Crystal & Symmetry & System & Functional & Electronic density of states near the Fermi level (within about 0.4 eV) [states/eV per atom] \\
\hline
Sc3Ni2Cu3 & P-62m & - & OFR2 & 0.709 \\
V3Mo2Pd & P4/mmm & neutral Pd vacancy, 24-atom cell & MVS & 0.913 \\